Calculated properties

InAl4P2As3 [Imm2, No. 44], magnesium substitutional on aluminum (site 1 of 4), 1 in every 12 substituted
functional: DFT-HSE06
remark: doubtful: it includes the strain energy of another functional's geometry
substitution energy: 1.19 eV

braggite (PdPt3S4), selenium substitutional on sulfur, 1 in every 16 substituted
functional: r2SCAN+rVV10
substitution energy: 0.50 eV

V3Cr3Mn2 [Pmmm], Ni substituting for Cr (next to 2 Cr and 6 V), 1 in 12
functional: SevenNet-l3i5 (machine-learned potential)
substitution energy: 0.43 eV

RbK2I3 [Immm, No. 71], cesium substitutional on potassium, 1 in every 10 substituted
functional: PBEsol+D3
remark: doubtful: it includes the strain energy of another functional's geometry
substitution energy: -0.22 eV

NaFeO2 [Pc, No. 7], chlorine substitutional on oxygen (site 2 of 2), 1 in every 16 substituted
functional: DFT-r2SCAN
substitution energy: 1.90 eV

L12 TaCo3, tungsten substitutional on tantalum, 1 in every 8 substituted
functional: DFT-HSE06
substitution energy: 1.29 eV

GeS [Amm2], Sb substituting for Ge (4-fold site), 1 in 12
functional: DFT-r2SCAN
remark: doubtful: it includes the strain energy of another functional's geometry
substitution energy: 0.53 eV

karrooite (MgTi2O5), calcium substitutional on titanium, 1 in every 12 substituted
functional: DFT-PBEsol
substitution energy: 6.14 eV

Rb2AcLaS4 [P2/m, No. 10], chlorine substitutional on sulfur (next to 2 Ac, 1 La and 3 Rb), 1 in every 16 substituted
functional: PET-OMat-S (machine-learned potential)
substitution energy: -0.43 eV

NbRu2Al [Fm-3m], Cd substituting for Al, 1 in 8
functional: mBEEF
substitution energy: 3.03 eV

Sc3SiTe2 [C2/m, No. 12], zinc substitutional on silicon, 1 in every 6 substituted
functional: DFT-HSE06
substitution energy: 1.85 eV

Ru6NiAl7 [R-3, No. 148], tin substitutional on aluminum (next to 2 Ni and 6 Ru), 1 in every 14 substituted
functional: LAK
remark: doubtful: it includes the strain energy of another functional's geometry
substitution energy: 1.51 eV